Computed values

Crystal & Case & Functional & Remark & Result \\
\hline
amorphous InGaZnO$_{4}$ with a low mass density of 5.53 g cm⁻³ & O atom (bonded to 2 Ga and 1 Zn; 2.89 Å from the defect) at an O vacancy holding one H (charge +1; as H on metal; the missing O was bonded to 1 Ga and 2 Zn; nearest metals Ga at 1.7 Å, Zn at 1.8 Å, Zn at 2.4 Å, Zn at 3.3 Å and Zn at 3.4 Å) & r2SCAN meta-GGA & such values missed their lab check; a learned potential made the glass & ¹⁷O quadrupole coupling C_Q (eQV_zz/h) 5.35 MHz; EFG tensor asymmetry 0.76 \\
a-In–Ga–Zn–O with cation ratio In:Ga:Zn = 3:1:1 & O atom (bonded to 3 In and 1 Zn; 3.17 Å from the defect) at an O vacancy holding two H (charge 0; as two H on metals; the missing O was bonded to 1 In and 3 Zn; nearest metals Zn at 1.9 Å, Zn at 2.1 Å, In at 2.1 Å, Zn at 2.8 Å and Zn at 3.3 Å) & HSE06 on r2SCAN geometries & such values missed their lab check; a learned potential made the glass & ¹⁷O quadrupole coupling C_Q (eQV_zz/h) 2.68 MHz \\
a-In–Ga–Zn–O with cation ratio In:Ga:Zn = 5:1:3 & O atom (bonded to 4 In; to 3 In without the defect; 3.94 Å from the defect) at an O vacancy (charge 0; the missing O was bonded to 3 In and 1 Zn; nearest metals In at 1.7 Å, In at 1.9 Å, Zn at 2.2 Å, In at 2.7 Å and In at 3.5 Å) & LAK on r2SCAN geometries & such values missed their lab check; a learned potential made the glass & ¹⁷O quadrupole coupling C_Q (eQV_zz/h) 2.94 MHz \\
a-In–Ga–Zn–O with cation ratio In:Ga:Zn = 4:2:3 & O atom (bonded to 1 Ga and 2 Zn; 2.03 Å from the defect) at an O vacancy (charge +2; the missing O was bonded to 1 In, 1 Ga and 1 Zn; nearest metals Zn at 2.1 Å, Ga at 2.4 Å, In at 2.5 Å, In at 3.0 Å and Zn at 3.0 Å) & HSE06 on r2SCAN geometries & such values missed their lab check; a learned potential made the glass & ¹⁷O quadrupole coupling C_Q (eQV_zz/h) 5.56 MHz \\
a-In–Ga–Zn–O with cation ratio In:Ga:Zn = 3:2:1 & O atom (bonded to 1 In, 1 Ga and 1 Zn at 1.84 to 2.00 Å), pristine, quenched model 1 & r2SCAN meta-GGA & such values missed their lab check; a learned potential made the glass & ¹⁷O quadrupole coupling C_Q (eQV_zz/h) 5.44 MHz; EFG tensor asymmetry 0.22 \\
a-In–Ga–Zn–O with cation ratio In:Ga:Zn = 1:3:2 & O atom (bonded to 2 Ga and 2 Zn; to 2 Ga and 1 Zn without the defect; 3.46 Å from the defect) at interstitial H (charge -1; as H on metal; nearest metals Ga at 1.6 Å, Ga at 2.4 Å, Zn at 2.4 Å, Ga at 2.8 Å and Zn at 2.9 Å) & LAK on r2SCAN geometries & such values missed their lab check; a learned potential made the glass; usually not the lowest form at this charge; includes a lasting rearrangement of the glass & ¹⁷O quadrupole coupling C_Q (eQV_zz/h) -3.29 MHz \\
a-In–Ga–Zn–O with cation ratio In:Ga:Zn = 1:3:6 & O atom (bonded to 1 Ga and 3 Zn at 1.84 to 2.26 Å), pristine, quenched model 1 & r2SCAN with semicore states & such values missed their lab check; a learned potential made the glass; the sign means little, as η is near 1 & ¹⁷O quadrupole coupling C_Q (eQV_zz/h) 3.99 MHz \\
a-In–Ga–Zn–O with cation ratio In:Ga:Zn = 2:1:1 & O atom (bonded to 3 In and 1 Ga at 1.89 to 2.61 Å), pristine, quenched model 2 & LAK on r2SCAN geometries & such values missed their lab check; a learned potential made the glass; the sign means little, as η is near 1 & ¹⁷O quadrupole coupling C_Q (eQV_zz/h) -2.57 MHz \\
amorphous ternary oxide containing indium and gallium in a mole ratio of 1 to 1 & O atom (bonded to 2 In and 1 Ga; 2.43 Å from the defect) at an O vacancy holding one H (charge +1; as H on metal; the missing O was bonded to 2 In and 1 Ga; nearest metals Ga at 1.7 Å, In at 2.1 Å, In at 2.8 Å, Ga at 3.1 Å and Ga at 3.2 Å) & LAK on r2SCAN geometries & such values missed their lab check; a learned potential made the glass & ¹⁷O quadrupole coupling C_Q (eQV_zz/h) 5.86 MHz \\